Simulation summary

| Formula | Space group | System | Theory | Volume [Å³ per atom] |
|---|---|---|---|---|
| SnPbSeTe | R3m, #160 | at 1 GPa | PBE | 31.2 |
| NaSnP | P63mc | - | PBE | 26.1 |